Compound & Space group & System & Theory & Remark & Result \\
\hline
2H-MoS2 & P6_3/mmc, No. 194 & P–Re defect pair (P_{S}–Re_{Mo}), 2H polytype, at the measured lattice, charge 0, atom: S with 1 Re at 2.38 Å and 2 Mo at 2.40 to 2.41 Å, 2.4 Å from the defect & PBEsol ΔSCF on r²SCAN geometries & such values missed their lab check, which had only other elements & S 2p core-level shift (CLS) referenced to the ideal bulk crystal 0.25 eV \\
4H-SiC & - & S–F defect pair (S_{C}–F_{i}), 4H polytype, charge -1, on the C site with 4 Si at 1.88 to 1.90 Å, atom: S with 4 Si at 2.20 to 2.30 Å and 1 F at 2.32 Å, part of the defect & HSE06 ΔSCF on r²SCAN geometries & such values missed their lab check, which had only other elements & ΔEB(S 2p) relative to S_C (q = +2) -1.98 eV \\
zinc-blende ZnS & - & Ge atom occupying a Zn lattice site, charge +2, atom: S with 1 Ge at 2.26 Å and 3 Zn at 2.46 Å, 2.3 Å from the defect & HSE06 ΔSCF on r²SCAN geometries & such values missed their lab check, which had only other elements & S 2p core-level shift (CLS) referenced to the ideal bulk crystal 1.66 eV \\
baddeleyite-type HfO2 & - & C–S defect pair (C_{O}–S_{O}), charge +2, on the O site with 3 Hf at 2.04 to 2.14 Å, atom: S with 1 C at 1.84 Å and 6 Hf at 2.41 to 3.35 Å, part of the defect & PBEsol ΔSCF on r²SCAN geometries & such values missed their lab check, which had only other elements & ΔEB(S 2p) relative to S_O (q = 0) 1.71 eV \\
diamond (C) & - & S–S defect pair (S_{C}–S_{C}), charge +2, atom: S with 3 C at 1.67 to 1.68 Å and 1 S at 2.22 Å, part of the defect & r²SCAN ΔSCF & such values missed their lab check, which had only other elements; one k-point can split like atoms by about 0.3 eV & ΔEB(S 2p) relative to S_C (q = +2) -2.44 eV; initial-state term of ΔEB(S 2p) (reference: S on the C site, defect charge +2) -2.39 eV; core-hole screening contribution to the S 2p binding-energy shift with respect to substitutional S_C with charge +2 -0.05 eV \\